DD-RSH-CAM predicts that interstitial Cr in α-quartz GeO2 (P3121) (remark: this charge state isn't settled) has a shortest Cr–O separation, defect charge +5 of 1.72 Å, a shortest Cr–O separation, defect charge +3 of 2.00 Å, a shortest Cr–O separation, defect charge +2 of 1.98 Å and a shortest Cr–O separation, defect charge 0 of 1.86 Å.